- Zn4Te3Se (P-43m): r2SCAN+rVV10 net magnetization 0.00 μ_B/atom
- HfTi4O10 (P-421m): DFT-r2SCAN net magnetization 0.00 μ_B/atom
- TcW5As12 (P-1): DFT-r2SCAN net magnetization 0.00 μ_B/atom
- Ra2GeO4 (C2/m): DFT-r2SCAN net magnetization 0.00 μ_B/atom